DFT results

HSE06 hybrid DFT predicts that a Mo interstitial (Mo_i) in monoclinic hafnium oxide (space group No. 14) (net spin 2 μB at charge +4 and 1 μB at charge +3) (remark: the spin is unsure; an unsure charge correction; such energies were too low in their lab check) has a vertical emission energy for radiative electron capture at charge state +4 of 2.95 eV and a vertical excitation energy from the defect level to the CBM, initial charge state +3 of 4.64 eV.